Computed values

r2SCAN meta-GGA run on tetragonal dinickel boride (Ni2B) in I4/mcm, no. 140, Cl-for-B substitution (Cl_B), 1 out of 8 finished: lattice constant a = 4.988 angstrom, c lattice constant = 4.356 angstrom, ⟨d_NN⟩ (dopant site, 10-fold coordination) = 2.317 angstrom, relative variation of the volume per atom = 5.925 %
HSE06 hybrid DFT run on orthorhombic ZrMoGe in Pnma, no. 62, (100)-oriented surface, t_film = 10.5 Å finished: calculated VBM–CBM gap = 0.00 eV
HSE06 hybrid DFT run on NbMoCo4 in P-3m1, (10-10) surface, 12.1 Å film finished: density of states within about 0.2 eV of the Fermi energy = 0.386 states/eV per atom, spin polarization P close to the Fermi level = 17.79 %, largest local magnetic moment (spin contribution) = 2.174 μ_B
DFT (PBEsol) run on monoclinic Y2Ni2Si in C2/m, no. 12 finished: atomic volume = 17.3 Å^3/atom